DFT results

| Formula | Space group | Functional | Mean atomic volume [Å^3/atom] |
|---|---|---|---|
| Y2AgCuO4 | P-6m2 | r²SCAN | 16 |